Calculated properties

| formula | space group | system | theory | remark | surface energy [J/m^2] | expt. |
|---|---|---|---|---|---|---|
| TiNbC2(11-20) surface | R-3m, no. 166 | 9.3 Å film | rSCAN | doubtful: it includes the strain energy of another functional's geometry | 3.61 | - |
| Al4AsSb3 | R3m | (11-20) surface, 8.5 Å film | PBEsol | - | 0.61 | - |
| Fe2Co3 | I4/mmm | (001) surface, 21.3 Å film | MEAM (force field) | - | 2.74 | - |
| CaCl2(110) surface | Fm-3m, no. 225 | 11.7 Å film | MACE-MPA-0 (machine-learned potential) | - | 0.22 | - |
| ordered In0.5Al0.5Sb(11-20) surface | R3m, no. 160 | 4.5 Å film | PET-MAD-S 1.6 (machine-learned potential) | - | 0.46 | - |
| Co6Cu(11-20) surface | R-3m, no. 166 | 3.7 Å film | EAM (force field) | - | 2.23 | - |
| L10 MnGa | P4/mmm | (110) surface, 15.1 Å film | PBE | doubtful: it includes the strain energy of another functional's geometry | 1.36 | - |
| AlScGaN3 | I4mm | (110) surface, 6.5 Å film | PBEsol | - | 1.09 | - |
| TiNbGe2 | Cmmm | (010) surface, 4.7 Å film | PET-OMAD-S (machine-learned potential) | - | 1.05 | - |
| B20 PtAl(001) surface | P213, no. 198 | 9.7 Å film | r2SCAN | - | 1.55 | - |
| VMo2GeSi5(010) surface | Cm, no. 8 | 9.0 Å film | r2SCAN | doubtful: it includes the strain energy of another functional's geometry | 2.09 | - |
| body-centered cubic Mo(111) surface | - | 7.3 Å film | CHGNet 0.3.0 (machine-learned potential) | - | 2.42 | Mo (bcc, Im-3m): mean surface energy = 2.2 J/m² |